Computed values

At the DFT (PBEsol) level, Te<sub>Se</sub><sup>×</sup> in a sheet of BiSbSeTe<sub>2</sub> (35-atom supercell, referenced to the pure elements) (remark: doubtful: it includes the strain energy of another functional's geometry) shows a formation enthalpy of 0.55 eV.
At the r2SCAN meta-GGA level, a neutral W vacancy in TaW2C3 (P-6m2) (24-atom cell, from the pure elements) shows a formation enthalpy of 6.01 eV.
At the DFT-LDA level, Se<sub>S</sub><sup>×</sup> (site 3 of 3) in In<sub>4</sub>S<sub>5</sub>Se (No. 5) (40-atom supercell, referenced to the pure elements) shows a formation enthalpy of 0.39 eV.
At the DFT (PBEsol) level, Va<sub>Cd</sub><sup>×</sup> in cubic perovskite cesium cadmium fluoride (No. 221) (40-atom supercell, referenced to the pure elements) (remark: doubtful: it includes the strain energy of another functional's geometry) shows a formation enthalpy of 6.66 eV.
At the PET-MAD-S 1.6 (machine-learned potential) level, Va<sub>W</sub><sup>×</sup> in tungsten mononitride (No. 194) (N-rich environment, 36 atoms per supercell) shows a formation enthalpy of -1.96 eV.
According to DFT (PBEsol), Va<sub>Ti</sub><sup>×</sup> (next to 1 C and 5 N) in Ti<sub>5</sub>CN<sub>4</sub> (No. 12) (30-atom supercell, referenced to the pure elements) has a formation enthalpy of 4.43 eV.
At the PET-OMAD-S (machine-learned potential) level, a neutral Ga interstitial in InGaTe2 (R-3m) (28-atom cell, from the pure elements) shows a formation enthalpy of 0.95 eV.
According to DFT-LDA, Va<sub>Cr</sub><sup>×</sup> in hexagonal chromium disilicide (Si-rich environment, 27 atoms per supercell) (remark: doubtful: it includes the strain energy of another functional's geometry) has a formation enthalpy of 1.78 eV.
At the r2SCAN meta-GGA level, Va<sub>Na</sub><sup>×</sup> in cubic antiperovskite Na<sub>3</sub>OCl (35-atom supercell, referenced to the pure elements) shows a formation enthalpy of 2.80 eV.
At the PET-OMat-S (machine-learned potential) level, Va<sub>Cl</sub><sup>×</sup> (1-fold site) in Sn<sub>2</sub>KCl<sub>5</sub> (No. 69) (32-atom supercell, referenced to the pure elements) shows a formation enthalpy of 2.85 eV.
At the r2SCAN meta-GGA level, Va<sub>Mg</sub><sup>×</sup> (site 3 of 3) in ZnMgO<sub>2</sub> (No. 156) (36-atom supercell, referenced to the pure elements) (remark: doubtful: it includes the strain energy of another functional's geometry) shows a formation enthalpy of 9.07 eV.
According to DFT (PBEsol), C<sub>i</sub><sup>×</sup> in NbTaCN (No. 160) (28-atom supercell, referenced to the pure elements) has a formation enthalpy of 4.39 eV.